Crystal	Symmetry	System	Method	Remark	Result	observed
tetragonal MoRh₂Al	No. 123	-	r²SCAN+rVV10	-	volume 13.7 Å³ per atom	-
orthorhombic ordered Ba₀.₅Sr₀.₅PbO₃	No. 44	-	r2SCAN meta-GGA	-	lowest optical phonon frequency at Γ (imaginary shown as negative) -58.59 1/cm	-
K2H2Se	C2/c	-	HSE06+BSE	-	EB of the lowest-lying direct exciton 1.046 eV; lowest dipole-allowed exciton energy 3.396 eV; n at 589 nm including e–h interaction 2.205	-
CaZnTeO5	C2/c	-	r2SCAN meta-GGA	-	effective mass of electrons 0.37 m_e	-
hexagonal YbHgSn	No. 186	-	HSE06 hybrid DFT	-	volume 26.4 Å³ per atom	-
monoclinic Fe₃Co₂Ni	No. 10	-	HSE03	doubtful: the cell isn't fully relaxed	net magnetization 2.41 μB per atom	-
tetragonal SrMg₂H₆	No. 123	at a pressure of 16 GPa	N12	-	lowest optical phonon frequency at Γ (imaginary shown as negative) -184.9 1/cm; average electronic part of the relative permittivity 3.842; isotropically averaged refractive index n(λ → ∞) 1.960; Δn (ne − no) -0.153	-
orthorhombic ordered Hf₁.₅Zr₀.₅N	No. 38	fixed ZrTi₃N₂ cell	DFT (PBEsol)	-	lowest optical phonon frequency at Γ (imaginary shown as negative) -43.08 1/cm	-
orthorhombic Sc₃SeP₂	No. 71	-	DFT (PBEsol)	-	K0 100 GPa	-
monoclinic GdGa₃O₆	No. 12	-	SevenNet-0 (machine-learned potential)	-	K0 120 GPa	-
tetragonal Nb₈Hf	No. 139	-	r2SCAN meta-GGA	without LO-TO splitting	maximum zone-center phonon frequency (no LO-TO splitting) 218 1/cm	-
hexagonal TiClI₃	No. 186	at a pressure of 1.5 GPa	MACE-MPA-0+D3(BJ) (machine-learned potential)	-	volume 35.8 Å³ per atom	-
rhombohedral Ti₂CGe	No. 160	-	r2SCAN meta-GGA	-	crystal density 5.614 g/cm3; mean nearest-neighbour (NN) spacing 2.271 Å; a-axis length 3.066 Å; lattice parameter c 19.67 Å; average of the 3 shortest interatomic distances from the Ti site 2.115 Å	Ti2CGe (P63/mmc): density 5.68 g/cm³ (theoretical density from lattice parameters)
3R-WS2	R3m	+3% shear strain between [1-100] and [11-20]	HSE06+D3(BJ)	-	calculated bandgap 1.56 eV	unstrained WS2 (3R, R3m): optical gap 2.07 eV
rhombohedral ordered Sc₀.₄In₀.₄Al₀.₂N	No. 166	at a pressure of 4.5 GPa	DFT (PBEsol)	-	lowest optical phonon frequency at Γ (imaginary shown as negative) 98.45 1/cm; mean κ_lat (T = 300 K) 10.47 W/mK; 300 K lattice thermal conductivity (LTC) transverse to the c axis 11.91 W/mK; c-axis component of the lattice thermal conductivity tensor at 300 K 7.610 W/mK; isotopically pure lattice thermal conductivity κ_pure at 300 K, averaged over x, y and z 10.48 W/mK	-
WRuNi2	I4/mmm	-	MACE-MPA-0 (machine-learned potential)	-	elastic stiffness coefficient c44 158.1 GPa; Poisson's ratio from the Hill-averaged bulk and shear moduli 0.333; aggregate compressional wave velocity VP 5.686 km/s; polycrystalline transverse sound velocity 2.843 km/s; ΘD (elastic) 406.6 K	-
orthorhombic N₃Cl	No. 36	at a pressure of 4 GPa	HSE06+D3	-	lowest optical phonon frequency at Γ (imaginary shown as negative) 84.61 1/cm	-
BaCaMg2	P4/mmm	-	DFT (PBEsol)	without LO-TO splitting	maximum zone-center phonon frequency (no LO-TO splitting) 182 1/cm	-
rock-salt BaTe	Fm-3m	+1.5% biaxial strain in the (110) plane	rev-vdW-DF2	without LO-TO splitting	maximum zone-center phonon frequency (no LO-TO splitting) 95 1/cm	-
tetragonal FeRh₂In	No. 123	at a pressure of 3 GPa	SevenNet-l3i5 (machine-learned potential)	doubtful: it relaxed to a cell whose proportions differ from the given one's by over 8%	volume 15.2 Å³ per atom	-
hexagonal ZnAg₆Al	No. 187	-	r²SCAN+D3(BJ)	doubtful: it includes the strain energy of another functional's geometry	ΔEf -0.02 eV per atom	-
tetragonal LuAgF₄	No. 123	-	r2SCAN meta-GGA	doubtful: two programs disagree under PBEsol	direction-averaged hole mass mh (harmonic mean) 7.355 m_e	-
trigonal SrRu₂O₆	No. 162	-	r2SCAN meta-GGA	-	lowest optical phonon frequency at Γ (imaginary shown as negative) 104.7 1/cm	-
orthorhombic MgPb₂SSe₂	No. 36	-	PET-MAD-S 1.6 (machine-learned potential)	-	ΔEf -0.93 eV per atom	-
tetragonal SrVNO₂	No. 99	fixed SrNbNO₂ cell	DFT (PBEsol)	-	maximum phonon frequency at Γ (simulation cell) 1004 1/cm	-
trigonal Ta₅NbC₃	No. 156	-	MACE-MPA-0 (machine-learned potential)	-	modulus of rigidity (Hill average) 122.1 GPa; Young's modulus E in the Hill approximation 320.7 GPa; elastic stiffness coefficient c11 480.4 GPa; elastic stiffness coefficient c12 175.7 GPa; elastic stiffness coefficient c13 188.2 GPa; elastic stiffness coefficient c33 514.7 GPa	-
monoclinic Sc₆InGa₂S₃	No. 12	-	r2SCAN meta-GGA	-	electronic DOS in a window of about ±0.4 eV centered on the Fermi energy 0.419 states/eV per atom	-
tetragonal ordered Mg₀.₅Zn₀.₅O	No. 141	under uniaxial strain of -2.4% in the [001] direction, other dimensions fixed	HSE06 hybrid DFT	-	calculated bandgap 3.99 eV	Mg0.5Zn0.5O (alloy): band gap 4.5 eV (film, metastable solid solution)
Ca2CdSeO6	R-3	-	DFT-LDA	doubtful: it includes the strain energy of another functional's geometry	ΔEf -2.13 eV per atom	-
tetragonal W₅Mo	No. 123	fixed Nb₅Mo cell	DFT (PBEsol)	-	calculated bandgap 0.00 eV	-
rhombohedral BaSiF₆	No. 166	+2% [0001] uniaxial strain	HSE06 hybrid DFT	-	lowest optical phonon frequency at Γ (imaginary shown as negative) 35.28 1/cm	-
TaF4	I4/mmm	-3% biaxial strain in the (001) plane	r²SCAN+D3(BJ)	doubtful; without LO-TO splitting	maximum zone-center phonon frequency (no LO-TO splitting) 643 1/cm	-